Relaxed structures from a DFT study of atomic H adsorbed on Ni/Si-terminated NiSi(111) precovered with 1.3 iPr-amd per nm²

They can include metastable forms and reference structures, such as a clean host or a free molecule. Learned potentials proposed many of the starting structures, and made any amorphous part.

A slab (C16H35N4Ni56Si64), relaxed in rev-vdW-DF2 with the first 68 atoms held:
175
Lattice="12.7812 0 0 -2.3901 12.0786 0 0 0 25" pbc="T T F"
Si 12.391 1.375 6
Si 5.402 4.395 6
Si 11.195 7.415 6
Si 4.207 10.434 6
Ni 7.761 0.351 6.214
Ni 0.773 3.371 6.214
Ni 6.566 6.391 6.214
Ni -0.422 9.41 6.214
Si 2.795 2.331 6.349
Si 8.588 5.351 6.349
Si 1.6 8.37 6.349
Si 7.393 11.39 6.349
Si 8.068 2.721 6.425
Si 1.08 5.741 6.425
Si 6.873 8.76 6.425
Si -0.115 11.78 6.425
Ni 10.09 1.681 6.56
Ni 3.102 4.701 6.56
Ni 8.895 7.721 6.56
Ni 1.907 10.74 6.56
Si 5.46 0.657 6.774
Si 11.253 3.677 6.774
Si 4.265 6.697 6.774
Si 10.058 9.716 6.774
Ni 4.741 2.824 7.511
Ni 10.534 5.844 7.511
Ni 3.546 8.863 7.511
Ni 9.339 11.883 7.511
Ni 1.213 1.257 7.78
Ni 7.007 4.277 7.78
Ni 0.018 7.296 7.78
Ni 5.811 10.316 7.78
Si 7.483 0.404 8.517
Si 0.494 3.424 8.517
Si 6.288 6.443 8.517
Si -0.701 9.463 8.517
Ni 8.646 2.4 8.731
Ni 1.658 5.42 8.731
Ni 7.451 8.439 8.731
Ni 0.463 11.459 8.731
Si 10.668 1.36 8.866
Si 3.16 1.75 8.942
Si 3.68 4.379 8.866
Si 8.953 4.77 8.942
Si 9.473 7.399 8.866
Si 1.965 7.789 8.942
Si 2.485 10.419 8.866
Si 7.758 10.809 8.942
Ni 5.182 0.71 9.077
Ni 10.975 3.73 9.077
Ni 3.987 6.749 9.077
Ni 9.78 9.769 9.077
Si 6.345 2.706 9.291
Si -0.643 5.725 9.291
Si 5.15 8.745 9.291
Si -1.838 11.765 9.291
Ni -0.167 1.853 10.028
Ni 5.627 4.873 10.028
Ni -1.362 7.892 10.028
Ni 4.432 10.912 10.028
Ni 9.087 0.286 10.296
Ni 2.099 3.305 10.296
Ni 7.892 6.325 10.296
Ni 0.903 9.345 10.296
Si 8.368 2.453 11.033
Si 1.38 5.472 11.033
Si 7.173 8.492 11.033
Si 0.185 11.512 11.033
Ni 3.734 1.419 11.212
Ni 8.319 10.496 11.245
Ni 9.515 4.465 11.259
Ni 2.51 7.481 11.262
Si 5.775 0.389 11.398
Si 11.537 3.385 11.409
Si 4.534 6.392 11.431
Si 9.824 6.844 11.432
Si 10.361 9.449 11.409
Si 2.837 9.855 11.441
Si 11.018 0.789 11.476
Si 4.017 3.796 11.502
Ni -0.961 5.751 11.531
Ni 4.835 8.758 11.536
Ni 6.051 2.752 11.579
Ni -2.128 11.809 11.59
Si 1.443 1.73 11.791
Si 7.228 4.736 11.757
Si 0.215 7.763 11.875
Si 6.018 10.77 11.866
Ni 0.713 3.913 12.521
Ni 7.708 0.906 12.599
Ni 6.493 6.923 12.563
Ni -0.496 9.976 12.624
Ni 8.74 8.391 12.82
Ni 1.773 11.426 12.827
Ni 9.944 2.381 12.853
Ni 2.933 5.371 12.875
Si 3.411 1.411 13.579
Si 9.162 4.435 13.636
Ni 10.311 6.502 13.633
Si 2.252 7.463 13.645
Si 8.076 10.49 13.61
Ni 11.51 0.505 13.713
Ni 4.5 3.498 13.729
Ni 3.341 9.54 13.662
Si -0.497 5.425 13.817
Si 5.272 8.421 13.834
Si 6.421 2.359 13.941
Ni 6.819 4.631 13.926
Si 3.739 11.892 13.943
Ni 1.06 1.646 13.989
Si 11.915 2.879 13.994
Si 4.893 5.867 14.03
Si 10.666 8.872 13.969
Si -1.736 11.451 13.969
Si 8.087 6.623 14.25
Ni -0.064 7.77 14.175
Ni 5.766 10.756 14.164
Si 9.305 0.682 14.278
Si 2.284 3.564 14.292
Si 1.144 9.738 14.276
H 9.435 2.891 15.725
H 7.851 6.916 15.711
H 1.126 12.022 15.654
H 6.295 8.744 15.958
N 0.899 10.04 16.049
N 9.025 0.931 16.061
H -1.076 6.183 16.12
N -0.047 7.936 16.184
N 6.123 10.764 16.158
H 1.265 5.609 16.536
C 9.266 2.284 16.631
C 1.102 11.42 16.579
H 7.128 2.709 16.741
H 3.279 11.283 16.652
C 0.431 8.996 16.8
H 4.06 9.091 16.826
C 6.203 9.435 16.816
C 6.411 11.88 16.796
C -0.548 6.744 16.909
H -1.038 11.65 16.942
H 11.384 1.883 16.967
H 8.354 9.589 17.109
C 8.046 2.914 17.313
H 8.177 4.007 17.337
C 2.451 11.673 17.261
H 4.983 0.683 17.362
H 2.337 0.986 17.353
C 0.587 5.828 17.376
C -0.081 11.964 17.387
C 10.552 2.411 17.457
H 10.826 3.477 17.521
C 4.911 9.015 17.521
H 10.445 7.775 17.602
C 7.476 9.176 17.631
H 0.173 4.871 17.731
H 7.621 8.088 17.71
H 4.998 7.963 17.834
C 11.147 7.006 17.961
H 10.573 6.077 18.103
H 1.186 6.259 18.192
C 0.52 9.094 18.304
H 2.524 11.234 18.268
C 6.517 11.951 18.297
H 7.898 2.58 18.351
H 4.687 9.62 18.413
H -0.057 11.66 18.442
H 10.444 2.036 18.484
H 1.304 9.792 18.603
H 7.568 11.894 18.616
H 8.498 0.817 18.666
H 0.752 8.117 18.737
H -0.431 9.437 18.735
H 7.448 9.579 18.652
H 5.965 11.136 18.769
H -1.252 7.307 18.945

A slab (C16H35N4Ni56Si64), relaxed in rev-vdW-DF2 with the first 68 atoms held:
175
Lattice="12.7812 0 0 -2.3901 12.0786 0 0 0 25" pbc="T T F"
Si 12.391 1.375 6
Si 5.402 4.395 6
Si 11.195 7.415 6
Si 4.207 10.434 6
Ni 7.761 0.351 6.214
Ni 0.773 3.371 6.214
Ni 6.566 6.391 6.214
Ni -0.422 9.41 6.214
Si 2.795 2.331 6.349
Si 8.588 5.351 6.349
Si 1.6 8.37 6.349
Si 7.393 11.39 6.349
Si 8.068 2.721 6.425
Si 1.08 5.741 6.425
Si 6.873 8.76 6.425
Si -0.115 11.78 6.425
Ni 10.09 1.681 6.56
Ni 3.102 4.701 6.56
Ni 8.895 7.721 6.56
Ni 1.907 10.74 6.56
Si 5.46 0.657 6.774
Si 11.253 3.677 6.774
Si 4.265 6.697 6.774
Si 10.058 9.716 6.774
Ni 4.741 2.824 7.511
Ni 10.534 5.844 7.511
Ni 3.546 8.863 7.511
Ni 9.339 11.883 7.511
Ni 1.213 1.257 7.78
Ni 7.007 4.277 7.78
Ni 0.018 7.296 7.78
Ni 5.811 10.316 7.78
Si 7.483 0.404 8.517
Si 0.494 3.424 8.517
Si 6.288 6.443 8.517
Si -0.701 9.463 8.517
Ni 8.646 2.4 8.731
Ni 1.658 5.42 8.731
Ni 7.451 8.439 8.731
Ni 0.463 11.459 8.731
Si 10.668 1.36 8.866
Si 3.16 1.75 8.942
Si 3.68 4.379 8.866
Si 8.953 4.77 8.942
Si 9.473 7.399 8.866
Si 1.965 7.789 8.942
Si 2.485 10.419 8.866
Si 7.758 10.809 8.942
Ni 5.182 0.71 9.077
Ni 10.975 3.73 9.077
Ni 3.987 6.749 9.077
Ni 9.78 9.769 9.077
Si 6.345 2.706 9.291
Si -0.643 5.725 9.291
Si 5.15 8.745 9.291
Si -1.838 11.765 9.291
Ni -0.167 1.853 10.028
Ni 5.627 4.873 10.028
Ni -1.362 7.892 10.028
Ni 4.432 10.912 10.028
Ni 9.087 0.286 10.296
Ni 2.099 3.305 10.296
Ni 7.892 6.325 10.296
Ni 0.903 9.345 10.296
Si 8.368 2.453 11.033
Si 1.38 5.472 11.033
Si 7.173 8.492 11.033
Si 0.185 11.512 11.033
Ni 3.715 1.434 11.245
Ni 9.527 4.439 11.233
Ni 8.31 10.511 11.228
Ni 2.522 7.482 11.251
Si 5.748 0.37 11.427
Si 11.037 0.78 11.441
Si 11.55 3.387 11.417
Si 4.544 6.414 11.396
Si 10.302 9.408 11.437
Si 4.033 3.804 11.46
Si 9.8 6.831 11.506
Si 2.836 9.851 11.46
Ni -2.143 11.763 11.528
Ni 6.053 2.736 11.582
Ni -0.943 5.76 11.581
Ni 4.849 8.785 11.584
Si 6.035 10.761 11.721
Si 7.242 4.735 11.787
Si 0.233 7.749 11.75
Si 1.414 1.708 11.876
Ni 6.496 6.908 12.498
Ni 7.681 0.877 12.609
Ni 0.702 3.914 12.609
Ni -0.508 9.934 12.561
Ni 2.954 5.394 12.83
Ni 1.739 11.397 12.829
Ni 9.949 2.304 12.851
Ni 8.694 8.425 12.92
Ni 11.56 0.425 13.631
Si 3.478 1.417 13.617
Si 9.205 4.354 13.629
Si 2.144 7.431 13.623
Ni 4.521 3.506 13.693
Ni 10.281 6.476 13.712
Ni 3.284 9.488 13.68
Si -1.661 11.468 13.825
Si 6.421 2.337 13.939
Si -0.576 5.354 13.948
Ni -0.185 7.623 13.917
Si 5.205 8.323 13.929
Ni 5.59 10.582 13.855
Si 11.902 2.778 13.967
Ni 6.849 4.606 13.985
Si 4.939 5.856 13.976
Si 10.684 8.854 13.989
Si 3.672 11.845 14.017
Si 8.051 10.36 14.132
Si 9.348 0.416 14.154
Ni 1.187 1.726 14.189
Si 8.069 6.514 14.213
Si 2.327 3.727 14.266
Si 1.069 9.631 14.257
H 8.399 2.235 15.712
H 2.624 5.958 15.684
H 0.8 9.93 15.712
H 8.236 8.383 15.817
N 9.297 0.424 15.989
N 2.135 4.021 16.048
N 7.868 10.371 16.033
H -1.067 11.853 16.101
N 1.523 1.804 16.191
C 8.74 1.67 16.599
H 10.659 2.701 16.588
C 2.446 5.368 16.599
H 0.347 5.946 16.679
C 8.101 9.052 16.688
C 7.344 11.424 16.679
C 1.89 2.911 16.804
C 1.411 0.518 16.915
H 4.542 4.859 16.936
H 5.959 8.712 16.906
H 10.244 9.378 16.896
H 12.043 0.551 16.979
H 6.824 0.713 17.004
H 3.566 0.28 17.092
C 9.791 2.572 17.253
C 1.258 6.049 17.287
H 9.345 3.565 17.418
C 3.75 5.463 17.404
H 4.088 6.511 17.401
H 1.472 7.125 17.38
C 6.894 8.473 17.436
C 7.485 1.468 17.456
H 6.931 2.419 17.485
H 6.993 7.376 17.454
C 9.412 8.943 17.47
H 9.639 7.876 17.628
C 2.661 0.073 17.686
C 0.095 0.414 17.684
H 0.219 11.062 17.835
H 10.4 11.497 18.14
H 10.148 2.2 18.225
C 7.202 11.408 18.176
C 2.112 2.995 18.293
H 1.051 5.665 18.297
H -0.009 1.166 18.481
H 7.707 1.178 18.492
H 3.183 2.874 18.516
H 3.637 5.156 18.453
H 6.813 8.818 18.476
H 9.373 9.424 18.46
H 6.187 11.089 18.459
H 9.759 0.326 18.592
H 7.918 10.723 18.634
H 2.775 0.537 18.674
H 1.8 3.968 18.678
H 1.561 2.224 18.831

A slab (C16H35N4Ni56Si64), relaxed in rev-vdW-DF2 with the first 68 atoms held:
175
Lattice="12.7812 0 0 -2.3901 12.0786 0 0 0 25" pbc="T T F"
Si 12.391 1.375 6
Si 5.402 4.395 6
Si 11.195 7.415 6
Si 4.207 10.434 6
Ni 7.761 0.351 6.214
Ni 0.773 3.371 6.214
Ni 6.566 6.391 6.214
Ni -0.422 9.41 6.214
Si 2.795 2.331 6.349
Si 8.588 5.351 6.349
Si 1.6 8.37 6.349
Si 7.393 11.39 6.349
Si 8.068 2.721 6.425
Si 1.08 5.741 6.425
Si 6.873 8.76 6.425
Si -0.115 11.78 6.425
Ni 10.09 1.681 6.56
Ni 3.102 4.701 6.56
Ni 8.895 7.721 6.56
Ni 1.907 10.74 6.56
Si 5.46 0.657 6.774
Si 11.253 3.677 6.774
Si 4.265 6.697 6.774
Si 10.058 9.716 6.774
Ni 4.741 2.824 7.511
Ni 10.534 5.844 7.511
Ni 3.546 8.863 7.511
Ni 9.339 11.883 7.511
Ni 1.213 1.257 7.78
Ni 7.007 4.277 7.78
Ni 0.018 7.296 7.78
Ni 5.811 10.316 7.78
Si 7.483 0.404 8.517
Si 0.494 3.424 8.517
Si 6.288 6.443 8.517
Si -0.701 9.463 8.517
Ni 8.646 2.4 8.731
Ni 1.658 5.42 8.731
Ni 7.451 8.439 8.731
Ni 0.463 11.459 8.731
Si 10.668 1.36 8.866
Si 3.16 1.75 8.942
Si 3.68 4.379 8.866
Si 8.953 4.77 8.942
Si 9.473 7.399 8.866
Si 1.965 7.789 8.942
Si 2.485 10.419 8.866
Si 7.758 10.809 8.942
Ni 5.182 0.71 9.077
Ni 10.975 3.73 9.077
Ni 3.987 6.749 9.077
Ni 9.78 9.769 9.077
Si 6.345 2.706 9.291
Si -0.643 5.725 9.291
Si 5.15 8.745 9.291
Si -1.838 11.765 9.291
Ni -0.167 1.853 10.028
Ni 5.627 4.873 10.028
Ni -1.362 7.892 10.028
Ni 4.432 10.912 10.028
Ni 9.087 0.286 10.296
Ni 2.099 3.305 10.296
Ni 7.892 6.325 10.296
Ni 0.903 9.345 10.296
Si 8.368 2.453 11.033
Si 1.38 5.472 11.033
Si 7.173 8.492 11.033
Si 0.185 11.512 11.033
Ni 3.716 1.433 11.243
Ni 9.526 4.44 11.233
Ni 8.309 10.511 11.229
Ni 2.523 7.481 11.25
Si 5.749 0.37 11.428
Si 11.037 0.78 11.44
Si 11.55 3.388 11.416
Si 4.544 6.413 11.397
Si 10.301 9.408 11.438
Si 4.033 3.804 11.463
Si 9.799 6.831 11.507
Si 2.836 9.851 11.46
Ni -2.143 11.763 11.528
Ni 6.053 2.736 11.584
Ni -0.944 5.761 11.58
Ni 4.848 8.785 11.583
Si 0.234 7.749 11.749
Si 6.034 10.761 11.722
Si 7.242 4.735 11.788
Si 1.415 1.707 11.874
Ni 6.495 6.908 12.5
Ni 7.68 0.88 12.611
Ni 0.704 3.913 12.606
Ni -0.508 9.932 12.559
Ni 9.951 2.305 12.85
Ni 2.954 5.394 12.832
Ni 1.739 11.398 12.83
Ni 8.694 8.426 12.922
Ni 11.559 0.423 13.629
Si 3.481 1.418 13.614
Si 9.206 4.355 13.628
Si 2.145 7.433 13.622
Ni 4.521 3.507 13.697
Ni 10.282 6.477 13.713
Ni 3.285 9.489 13.68
Si -1.668 11.459 13.826
Si 6.422 2.339 13.944
Si -0.575 5.353 13.944
Ni -0.185 7.623 13.915
Si 5.208 8.327 13.927
Ni 5.587 10.587 13.856
Si 11.907 2.776 13.964
Ni 6.848 4.608 13.986
Si 4.936 5.859 13.981
Si 10.685 8.854 13.992
Si 3.67 11.849 14.021
Si 8.04 10.359 14.132
Si 9.347 0.421 14.155
Ni 1.188 1.718 14.184
Si 8.07 6.515 14.212
Si 2.324 3.724 14.267
Si 1.069 9.629 14.255
H 8.497 2.29 15.713
H 2.531 5.967 15.686
H 0.8 9.922 15.71
H 8.123 8.37 15.811
N 9.321 0.444 15.99
N 2.113 4.013 16.048
N 7.848 10.372 16.034
H -0.94 11.828 16.07
N 1.549 1.784 16.184
C 8.82 1.714 16.6
H 10.79 2.647 16.586
C 2.375 5.369 16.601
H 0.251 5.848 16.699
C 8.024 9.043 16.685
C 7.352 11.439 16.681
C 1.892 2.896 16.801
C 1.502 0.486 16.893
H 4.49 4.941 16.931
H 5.87 8.804 16.92
H 10.182 9.261 16.876
H 12.133 0.425 16.968
H 6.865 0.844 17.012
H 3.666 0.348 17.063
C 9.912 2.571 17.247
C 1.164 6.005 17.292
H 9.517 3.589 17.394
C 3.675 5.51 17.405
H 3.97 6.571 17.412
H 1.327 7.093 17.363
C 6.797 8.518 17.44
C 7.564 1.563 17.465
H 7.055 2.539 17.509
H 6.844 7.417 17.45
C 9.333 8.873 17.458
H 9.507 7.798 17.622
C 2.773 0.093 17.657
C 0.196 0.304 17.664
H 0.383 11.08 17.795
H -2.236 11.37 18.089
H 10.246 2.198 18.226
C 7.228 11.431 18.18
C 2.108 2.981 18.291
H 0.99 5.631 18.312
H 9.325 9.363 18.444
H 0.067 1.026 18.485
H 7.78 1.252 18.496
H 3.181 2.892 18.518
H 3.576 5.187 18.451
H 6.743 8.858 18.483
H 6.207 11.145 18.476
H 9.821 0.345 18.589
H 2.867 0.552 18.649
H 7.93 10.727 18.63
H 1.765 3.942 18.678
H 1.577 2.191 18.822

A slab (C16H35N4Ni56Si64), relaxed in rev-vdW-DF2 with the first 68 atoms held:
175
Lattice="12.7812 0 0 -2.3901 12.0786 0 0 0 25" pbc="T T F"
Si 12.391 1.375 6
Si 5.402 4.395 6
Si 11.195 7.415 6
Si 4.207 10.434 6
Ni 7.761 0.351 6.214
Ni 0.773 3.371 6.214
Ni 6.566 6.391 6.214
Ni -0.422 9.41 6.214
Si 2.795 2.331 6.349
Si 8.588 5.351 6.349
Si 1.6 8.37 6.349
Si 7.393 11.39 6.349
Si 8.068 2.721 6.425
Si 1.08 5.741 6.425
Si 6.873 8.76 6.425
Si -0.115 11.78 6.425
Ni 10.09 1.681 6.56
Ni 3.102 4.701 6.56
Ni 8.895 7.721 6.56
Ni 1.907 10.74 6.56
Si 5.46 0.657 6.774
Si 11.253 3.677 6.774
Si 4.265 6.697 6.774
Si 10.058 9.716 6.774
Ni 4.741 2.824 7.511
Ni 10.534 5.844 7.511
Ni 3.546 8.863 7.511
Ni 9.339 11.883 7.511
Ni 1.213 1.257 7.78
Ni 7.007 4.277 7.78
Ni 0.018 7.296 7.78
Ni 5.811 10.316 7.78
Si 7.483 0.404 8.517
Si 0.494 3.424 8.517
Si 6.288 6.443 8.517
Si -0.701 9.463 8.517
Ni 8.646 2.4 8.731
Ni 1.658 5.42 8.731
Ni 7.451 8.439 8.731
Ni 0.463 11.459 8.731
Si 10.668 1.36 8.866
Si 3.16 1.75 8.942
Si 3.68 4.379 8.866
Si 8.953 4.77 8.942
Si 9.473 7.399 8.866
Si 1.965 7.789 8.942
Si 2.485 10.419 8.866
Si 7.758 10.809 8.942
Ni 5.182 0.71 9.077
Ni 10.975 3.73 9.077
Ni 3.987 6.749 9.077
Ni 9.78 9.769 9.077
Si 6.345 2.706 9.291
Si -0.643 5.725 9.291
Si 5.15 8.745 9.291
Si -1.838 11.765 9.291
Ni -0.167 1.853 10.028
Ni 5.627 4.873 10.028
Ni -1.362 7.892 10.028
Ni 4.432 10.912 10.028
Ni 9.087 0.286 10.296
Ni 2.099 3.305 10.296
Ni 7.892 6.325 10.296
Ni 0.903 9.345 10.296
Si 8.368 2.453 11.033
Si 1.38 5.472 11.033
Si 7.173 8.492 11.033
Si 0.185 11.512 11.033
Ni 3.722 1.438 11.239
Ni 2.533 7.458 11.216
Ni 9.524 4.464 11.252
Ni 8.299 10.501 11.264
Si 5.754 0.378 11.41
Si 11.011 0.804 11.444
Si 11.564 3.413 11.403
Si 4.563 6.404 11.417
Si 10.33 9.424 11.414
Si 4.034 3.809 11.466
Si 9.826 6.832 11.467
Ni 4.84 8.766 11.537
Si 2.827 9.839 11.474
Ni -2.162 11.787 11.53
Ni 6.055 2.746 11.594
Ni -0.933 5.774 11.58
Si 7.232 4.74 11.757
Si 0.248 7.768 11.791
Si 1.42 1.712 11.856
Si 6.004 10.78 11.884
Ni -0.492 9.942 12.526
Ni 7.686 0.908 12.614
Ni 0.719 3.931 12.597
Ni 6.504 6.942 12.573
Ni 9.953 2.378 12.836
Ni 2.955 5.39 12.842
Ni 8.741 8.403 12.841
Ni 1.739 11.4 12.848
Si 3.472 1.429 13.599
Si 9.169 4.446 13.617
Si 2.225 7.452 13.594
Ni 11.512 0.483 13.665
Ni 4.515 3.513 13.703
Ni 10.305 6.519 13.685
Ni 3.328 9.54 13.69
Si 8.034 10.478 13.651
Si 5.313 8.472 13.842
Si -1.752 11.407 13.82
Ni 6.83 4.638 13.929
Si -0.547 5.399 13.937
Si 6.428 2.37 13.971
Si 11.927 2.837 13.95
Si 4.911 5.884 13.989
Ni -0.139 7.677 13.983
Si 10.69 8.878 14.024
Si 3.681 11.91 13.974
Ni 1.159 1.675 14.144
Ni 5.729 10.807 14.193
Si 9.32 0.694 14.284
Si 2.312 3.684 14.267
Si 8.084 6.64 14.267
Si 1.097 9.598 14.284
H 9.482 2.97 15.653
H 2.3 5.89 15.732
H 7.838 6.93 15.727
H -0.62 11.71 15.86
N 9.063 1.022 16.053
N 1.575 1.646 16.125
N 2.036 3.901 16.054
H 4.745 9.214 16.137
N 5.713 11.005 16.2
C 9.373 2.381 16.581
C 2.195 5.262 16.634
C 1.712 0.302 16.741
H 11.527 2.072 16.684
C 8.547 0.005 16.809
C 1.868 2.754 16.775
H 0.038 5.544 16.773
H 7.06 8.778 16.838
H 3.872 0.484 16.92
H 7.255 2.819 16.881
H 4.342 5.011 16.928
C 5.172 9.837 16.94
H 9.971 11.997 16.852
C 10.723 2.506 17.295
C 8.225 3.051 17.346
H 8.358 4.142 17.292
C 0.944 5.788 17.347
H 10.948 3.575 17.438
C 3.483 5.473 17.439
H 1.004 6.886 17.408
H 3.293 10.842 17.362
C 3.031 0.04 17.477
H 3.681 6.554 17.511
H 0.804 11.03 17.512
C -1.925 11.924 17.501
C 6.269 8.98 17.575
H -1.804 10.867 17.789
H 5.847 8.012 17.887
C 3.975 10.131 17.852
H 3.416 9.194 18.008
C 8.511 0.164 18.309
H 10.744 2.026 18.286
C 2.055 2.794 18.269
H 0.276 0.43 18.413
H 8.191 2.773 18.408
H 0.828 5.405 18.372
H 3.055 0.412 18.51
H 3.126 2.769 18.522
H 3.422 5.079 18.463
H 6.735 9.441 18.459
H 7.545 0.582 18.627
H 9.301 0.833 18.654
H 1.637 3.714 18.686
H 1.563 1.947 18.752
H 4.243 10.522 18.842
H 6.25 11.279 18.805

A slab (C16H34N4Ni56Si64), relaxed in rev-vdW-DF2 with the first 68 atoms held:
174
Lattice="12.7812 0 0 -2.3901 12.0786 0 0 0 25" pbc="T T F"
Si 12.391 1.375 6
Si 5.402 4.395 6
Si 11.195 7.415 6
Si 4.207 10.434 6
Ni 7.761 0.351 6.214
Ni 0.773 3.371 6.214
Ni 6.566 6.391 6.214
Ni -0.422 9.41 6.214
Si 2.795 2.331 6.349
Si 8.588 5.351 6.349
Si 1.6 8.37 6.349
Si 7.393 11.39 6.349
Si 8.068 2.721 6.425
Si 1.08 5.741 6.425
Si 6.873 8.76 6.425
Si -0.115 11.78 6.425
Ni 10.09 1.681 6.56
Ni 3.102 4.701 6.56
Ni 8.895 7.721 6.56
Ni 1.907 10.74 6.56
Si 5.46 0.657 6.774
Si 11.253 3.677 6.774
Si 4.265 6.697 6.774
Si 10.058 9.716 6.774
Ni 4.741 2.824 7.511
Ni 10.534 5.844 7.511
Ni 3.546 8.863 7.511
Ni 9.339 11.883 7.511
Ni 1.213 1.257 7.78
Ni 7.007 4.277 7.78
Ni 0.018 7.296 7.78
Ni 5.811 10.316 7.78
Si 7.483 0.404 8.517
Si 0.494 3.424 8.517
Si 6.288 6.443 8.517
Si -0.701 9.463 8.517
Ni 8.646 2.4 8.731
Ni 1.658 5.42 8.731
Ni 7.451 8.439 8.731
Ni 0.463 11.459 8.731
Si 10.668 1.36 8.866
Si 3.16 1.75 8.942
Si 3.68 4.379 8.866
Si 8.953 4.77 8.942
Si 9.473 7.399 8.866
Si 1.965 7.789 8.942
Si 2.485 10.419 8.866
Si 7.758 10.809 8.942
Ni 5.182 0.71 9.077
Ni 10.975 3.73 9.077
Ni 3.987 6.749 9.077
Ni 9.78 9.769 9.077
Si 6.345 2.706 9.291
Si -0.643 5.725 9.291
Si 5.15 8.745 9.291
Si -1.838 11.765 9.291
Ni -0.167 1.853 10.028
Ni 5.627 4.873 10.028
Ni -1.362 7.892 10.028
Ni 4.432 10.912 10.028
Ni 9.087 0.286 10.296
Ni 2.099 3.305 10.296
Ni 7.892 6.325 10.296
Ni 0.903 9.345 10.296
Si 8.368 2.453 11.033
Si 1.38 5.472 11.033
Si 7.173 8.492 11.033
Si 0.185 11.512 11.033
Ni 3.723 1.438 11.237
Ni 9.528 4.439 11.211
Ni 2.529 7.459 11.215
Ni 8.3 10.501 11.262
Si 5.757 0.381 11.411
Si 11.015 0.801 11.439
Si 11.571 3.412 11.4
Si 4.556 6.406 11.404
Si 10.32 9.413 11.417
Si 4.035 3.807 11.47
Si 9.812 6.813 11.507
Ni 4.831 8.771 11.529
Si 2.822 9.845 11.472
Ni -2.16 11.783 11.529
Ni 6.057 2.748 11.591
Ni -0.935 5.772 11.575
Si 7.237 4.751 11.793
Si 0.244 7.766 11.794
Si 1.421 1.713 11.856
Si 6.003 10.782 11.878
Ni 6.506 6.94 12.529
Ni -0.496 9.942 12.519
Ni 7.685 0.918 12.621
Ni 0.719 3.937 12.605
Ni 9.959 2.371 12.828
Ni 2.961 5.397 12.844
Ni 1.74 11.407 12.849
Ni 8.731 8.397 12.875
Si 3.489 1.445 13.598
Si 9.217 4.441 13.579
Si 2.221 7.458 13.596
Si 8.037 10.487 13.646
Ni 11.519 0.488 13.66
Ni 4.529 3.536 13.709
Ni 10.307 6.536 13.736
Ni 3.324 9.549 13.689
Si 5.292 8.455 13.823
Si -1.746 11.415 13.818
Si 11.927 2.84 13.949
Si -0.542 5.411 13.941
Si 6.45 2.4 13.972
Ni 6.859 4.673 13.991
Si 4.925 5.906 13.993
Ni -0.137 7.689 13.991
Si 10.698 8.901 14.035
Si 3.681 11.921 13.982
Ni 1.168 1.683 14.144
Ni 5.725 10.799 14.18
Si 9.325 0.685 14.278
Si 2.32 3.69 14.267
Si 8.085 6.591 14.291
Si 1.095 9.607 14.278
H 9.383 2.96 15.664
H 2.361 5.887 15.737
H -0.635 11.713 15.863
N 9.088 0.985 16.052
N 1.583 1.65 16.125
N 2.059 3.903 16.056
H 4.709 9.214 16.127
N 5.744 10.964 16.188
H 7.049 8.633 16.536
C 9.335 2.355 16.587
C 2.245 5.26 16.638
C 1.702 0.306 16.743
H 11.505 2.139 16.663
C 1.884 2.756 16.776
H 0.095 5.59 16.777
C 6.223 12.024 16.804
H 9.954 12.037 16.842
H 3.864 0.459 16.931
H 7.203 2.665 16.932
H 4.387 4.963 16.93
C 5.24 9.773 16.914
C 10.69 2.557 17.273
C 8.167 2.937 17.391
H 10.871 3.64 17.379
H 8.238 4.035 17.371
C 3.539 5.444 17.441
C 1.006 5.808 17.353
H 1.091 6.904 17.423
C 6.374 8.856 17.379
C 3.015 0.025 17.485
H 3.76 6.521 17.511
H 0.775 11.013 17.518
C -1.946 11.947 17.496
H 3.465 10.817 17.622
H 5.96 7.901 17.738
H -1.846 10.888 17.784
C 4.157 10.035 17.971
H 3.571 9.111 18.099
H 6.979 9.289 18.19
C 8.688 0.045 18.308
H 10.747 2.113 18.279
C 2.072 2.793 18.27
H 0.26 0.456 18.409
H 8.167 2.62 18.443
H 0.879 5.421 18.375
H 3.038 0.396 18.518
H 3.142 2.753 18.523
H 3.471 5.053 18.465
H 9.469 0.744 18.615
H 7.733 0.39 18.727
H 1.666 3.718 18.687
H 6.525 11.148 18.746
H 1.568 1.953 18.753
H 4.544 10.317 18.958
